DFT results

We ran PBE on Al₄AsPBi₂ in #6 and found that its energy of mixing from Al2AsBi and Al2PBi in the R3m structure is 1.483 meV/atom.